Calculated properties

According to DFT-r2SCAN, Sn on In's site next to Zr on In's site in bixbyite In2O3 (Ia-3) has an Eb (Sn_In^{1+} + Zr_In^{1+} ⇌ (Sn_In–Zr_In)^{2+}, energy released on pairing) of -0.32 eV.
According to DFT-HSE06, a nearest-neighbor Zr_Si–As_Si pair in α-quartz O2Si (#154) (remark: the host may rearrange around As_Si–Zr_Si(-1)) has an Eb (As_Si^{1-} + Zr_Si^{0} ⇌ (As_Si–Zr_Si)^{1-}, energy released on pairing) of 0.99 eV.
According to DFT-r2SCAN, a nearest-neighbor Mg_Ti–Al_Ti pair in anatase O2Ti (#141) has an Eb (Al_Ti^{1-} + Mg_Ti^{2-} ⇌ (Al_Ti–Mg_Ti)^{3-}, energy released on pairing) of -0.16 eV.
According to DFT-HSE06, a nearest-neighbor H_i–Ga_Si pair in Si has an Eb (Ga_Si^{1-} + H_i^{1+} ⇌ (Ga_Si–H_i)^{0}, energy released on pairing) of 1.00 eV.